{"formula": "GdPu₂H₈", "sg": "Immm", "xc": "DFT-r2SCAN", "E_f [eV/atom]": -0.63}